Calculated properties

RPA@r2SCAN run on Ti3Pd3Si2Ge (P-6) finished: energy of formation = -0.8 eV/atom
PET-MAD-S 1.6 (machine-learned potential) run on Ag4Zn4InGa3 (P3m1) finished: energy of formation = 0.0 eV/atom
rVV10 run on ruthenium monosulfide (P4/nmm), freestanding sheet, number of layers: 1 finished: energy of formation = -0.3 eV/atom
PET-OMat-S (machine-learned potential) run on RuRh2Pt (I4/mmm) finished: energy of formation = 0.0 eV/atom
r2SCAN+SOC run on PdAg4Sn (C2/m) (remark: doubtful: it includes the strain energy of another functional's geometry) finished: energy of formation = -0.1 eV/atom
DFT-HSE06 run on CsRb4I5 (Immm) finished: energy of formation = -1.7 eV/atom
DFT (LDA) run on ZnHgGe2P3As (P1) finished: energy of formation = -0.1 eV/atom
DFT-PBEsol run on Ag2GeSiTe4 (Fmm2) finished: energy of formation = 0.0 eV/atom
BEEF-vdW run on Ag2Cu7 (P-31m) (remark: doubtful: it includes the strain energy of another functional's geometry) finished: energy of formation = 0.1 eV/atom
SevenNet-l3i5 (machine-learned potential) run on Mn3VCr3Ru (Pmmm) finished: energy of formation = 0.0 eV/atom
MACE-MPA-0 (machine-learned potential) run on Sr6SnGeO2 (Imm2) finished: energy of formation = -1.5 eV/atom
DFT-HSE06 run on NiCuAl3 (R3m) (remark: doubtful: it includes the strain energy of another functional's geometry) finished: energy of formation = -0.2 eV/atom